Computed values

crystal, system, theory, F-Al Mayer bond order (additional bond between the two reactants), total Hirshfeld charge on the first reactant's atoms [e]
the product complex of the gas-phase ligand exchange GaF3 + AlH3 → GaHF2 + AlH2F, singlet, ωB97X-D3(BJ), 0.70, -0.25